First-principles data

* CaPt2InSi (space group P4/nmm): DFT (r2SCAN) bulk modulus K 117 GPa
* Sc-Zr-Al compound Sc4ZrAl2 (space group R-3m): DFT (r2SCAN) maximum sphere-projected spin moment 0.23 μB
* radium lanthanum manganese oxide Ra2La2Mn4O11 (space group Cmmm): r2SCAN+U 5d-projected electron count per La site in the occupied bands 1.2, VBM-referenced center of mass of the occupied La 5d partial DOS -3.51 eV, 4f-projected electron count per La site in the occupied bands 0.2, VBM-referenced center of mass of the occupied La 4f partial DOS -2.44 eV, 3d-projected electron count per Mn site in the occupied bands 4.9, VBM-referenced center of mass of the occupied Mn 3d partial DOS -3.88 eV
* scandium titanium gallium nitride Sc2Ti4Ga3N3 (space group C2/c): DFT (r2SCAN) V/N 13.7 Å3/atom
* niobium tungsten oxide Nb9WO25 (space group C2): r2SCAN+U inverse volume compressibility 162 GPa
* barium bismuth fluoride Ba3Bi2F (space group Cmcm): r2SCAN+rVV10 average Bader volume per Ba atom 29.5 Å^3, average Bader volume per Bi atom 54.4 Å^3, average Bader volume per F atom 16.4 Å^3
* Ca2 Co4 Ge3 P1 (space group P4mm): DFT (r2SCAN) mean Bader charge on calcium atoms 1.39 e, mean Bader charge on cobalt atoms -0.17 e, mean Bader charge on germanium atoms -0.43 e, mean Bader charge on phosphorus atoms -0.83 e
* Ca1 Cd1 O7 P2 (space group P-1): DFT (r2SCAN) CBM effective mass 0.53 m_0
* CaPd3B (space group P21/m): DFT (r2SCAN) Ca 3d contribution to N(E_F) in states per eV per Ca atom 0.13, Pd 4d contribution to N(E_F) in states per eV per Pd atom 0.13, B 2p contribution to N(E_F) in states per eV per B atom 0.33
* V-W-Mo compound VWMo6 (space group P4/mmm): DFT (r2SCAN) free-carrier plasma energy without interband screening 6.97 eV, minimum unscreened plasma energy over polarizations 6.86 eV, lowest plasmon energy 11.05 eV, plasmonic quality factor −ε_1/ε_2 at 633 nm 0.08, solar absorptance of an opaque sample 34 %, T_vis of a 10 nm film 15 %
* SnMoO2 (space group P2/c): r2SCAN+U absolute value of the spin moment μ_S at the Mo site (SOC included) 1.77 μB
* Br2 Co1 O3 Sb2 (space group P-1): r2SCAN+U+rVV10 elastic constant C24 -0.3 GPa, elastic constant C25 1.8 GPa, elastic constant C26 -4.6 GPa, elastic constant C34 -2.8 GPa, elastic constant C35 0.2 GPa, elastic constant C36 4.4 GPa
* B2 Br8 Li1 Rb1 (space group R-3): r2SCAN+rVV10 first-neighbor distance r(B–Br) 2.01 angstrom, first-neighbor distance r(Li–Br) 2.77 angstrom, first-neighbor distance r(Rb–Br) 3.66 angstrom
* Sc4CoGa12 (space group Im-3m): DFT (r2SCAN) V/N 16.4 Å3/atom
* molybdenum manganese phosphide MoMnP (space group Pnma): DFT (r2SCAN) first-neighbor distance r(Mn–P) 2.30 angstrom, first-neighbor distance r(Mo–P) 2.46 angstrom
* La-Sc-Mg compound La3ScMg2 (space group P4/mmm): DFT (r2SCAN) ε_1 at 633 nm -5.5, ε″(633 nm) 19
* Sc-Mn-In compound Sc6MnIn2 (space group P-62m): DFT (r2SCAN) Sc 3d contribution to N(E_F) in states per eV per Sc atom 0.79, Mn 3d contribution to N(E_F) in states per eV per Mn atom 0.55, In 5s contribution to N(E_F) in states per eV per In atom 0.015, In 5p contribution to N(E_F) in states per eV per In atom 0.24
* lanthanum magnesium silicide La4Mg7Si6 (space group C2/m): DFT (r2SCAN) first-neighbor distance r(Mg–Si) 2.61 angstrom, first-neighbor distance r(La–Si) 3.13 angstrom
* rhodium sulfide RhS4 (space group P21/c): r2SCAN+rVV10 elastic constant C46 0.3 GPa
* Sc4Au3Al (space group R-3m): DFT (r2SCAN) first-neighbor distance r(Sc–Au) 2.78 angstrom, first-neighbor distance r(Sc–Al) 2.96 angstrom
* Eu2SeBr2 (space group P-3m1): r2SCAN+rVV10 shifted to the HSE06 gap static index of refraction (electronic only) 2.19, high-frequency dielectric constant 4.80, 589 nm refractive index 3.12, Δn (long-wavelength limit) 0.156, birefringence at a wavelength of 589 nm 0.674, direct absorption onset at α = 1 μm⁻¹ 2.07 eV
* BaMgHF3 (space group Cmcm): DFT (r2SCAN) Ba-site V_zz 8.62 ×10²¹ V/m², asymmetry parameter η of the Ba EFG tensor 0.46, Ba quadrupolar coupling constant C_Q (absolute value) 49.2 MHz, highest-frequency Ba NQR line 25.4 MHz, Mg-site V_zz 1.58 ×10²¹ V/m², asymmetry parameter η of the Mg EFG tensor 0.15
* AlSiPS (space group P3m1): r2SCAN+rVV10 hole effective mass in the ab plane 3.4 m_0, c-axis hole mass m_h,c 0.22 m_0
* KB5O7(OH)2·H2O (space group P21/c): r2SCAN+rVV10 shifted to the HSE06 gap static index of refraction (electronic only) 1.53, high-frequency dielectric constant 2.34, 589 nm refractive index 1.54, Δn (long-wavelength limit) 0.061, birefringence at a wavelength of 589 nm 0.062, V-number 88
* Ca-La-Rh-Cu compound CaLaRhCu (space group Amm2): DFT (r2SCAN) V/N 23.5 Å3/atom
* thallium mercury neptunium bromide TlHgNpBr6 (space group P312): hybrid DFT (HSE06) theoretical band gap 1.82 eV
* gold tin selenide AuSnSe2 (space group R-3m): DFT (r2SCAN) g(E_F) 0.21 per eV per atom
* As1 B1 Ba2 Pt6 (space group R-3m): DFT (r2SCAN) Ba-site V_zz -6.22 ×10²¹ V/m², asymmetry parameter η of the Ba EFG tensor 0.00, Ba quadrupolar coupling constant C_Q (absolute value) 35.5 MHz, highest-frequency Ba NQR line 17.7 MHz, B-site V_zz 0.59 ×10²¹ V/m², asymmetry parameter η of the B EFG tensor 0.01
* Sc5HfN5 (space group C2/m): DFT (r2SCAN) absorption cross section per unit volume of a small sphere in water from 400 to 700 nm 24 μm²/μm³, absorption cross section per unit volume of a small sphere in water from 700 to 1350 nm 13 μm²/μm³
* Br1 Cl6 K1 Tc1 (space group C2): r2SCAN+rVV10 mean Bader charge on potassium atoms 0.89 e, mean Bader charge on technetium atoms 1.70 e, mean Bader charge on bromine atoms 0.20 e, mean Bader charge on chlorine atoms -0.46 e
* C1 F2 Gd1 Y1 (space group P3m1): DFT (r2SCAN) 2p-projected electron count per C site in the occupied bands 3.4, VBM-referenced center of mass of the occupied C 2p partial DOS -0.62 eV, 2p-projected electron count per F site in the occupied bands 5.6, VBM-referenced center of mass of the occupied F 2p partial DOS -6.60 eV
* NbPt6Cu (space group P4/mmm): DFT (r2SCAN) 4d-projected electron count per Nb site in the occupied bands 4.0, occupied Nb 4d band center relative to the Fermi level -3.87 eV, 5d-projected electron count per Pt site in the occupied bands 8.9, occupied Pt 5d band center relative to the Fermi level -3.65 eV, 3d-projected electron count per Cu site in the occupied bands 9.8, occupied Cu 3d band center relative to the Fermi level -2.00 eV